Computed values

ferroelectric LiNbO3 (#161), neutral v_{Nb} center, Nb-rich / DFT (r2SCAN) / E_f 13.81 eV